Calculated properties

dried amorphous SiO2, with strained, exposed Si and 1.4 free OH per nm², C atom (in C2H6Al; bonded to 3 H and Al; one of 2 alike) of reacted AlMe3 (split into C2H6Al (on O) and CH3 (on Si)), coverage 0.69 per nm² | PBEsol ΔSCF on r²SCAN+rVV10 geometries (remark: not checked against measurements; one small patch, and a learned potential made the glass; the surface is metastable, as it has a lower form; other products may be lower) | ΔE$_B$(C 1s) relative to gaseous Me3Al (reference C bound to 3 H and Al): -0.53 eV